crystal  space group  case  theory  result
monoclinic Ag1 La1 Se3 Sr1  P2$_{1}$/m  (100)-oriented surface, 15.3 Å film  WC  ionization energy 4.9 eV
MgMo2Si2  P4/mbm  -  rev-vdW-DF2  density of states within about 0.2 eV of the Fermi level 0.229 states/eV per atom
cubic Al1 Mn2 Mo1  Fm$\bar{3}$m  (110)-oriented surface, 6.2 Å film  PBEsol+DMFT  largest lasting moment of a d shell in the paramagnet 3.316 μB; largest instantaneous moment of a d shell 3.524 μB
tetragonal Pt1 Rh2 Ru1  I$\bar{4}$m2  neutral Pt$_{\mathrm{Rh}}$ (site 1 of 2), 32-atom cell  DFT-r2SCAN  density of states within about 0.4 eV of the Fermi level 1.181 states/eV per atom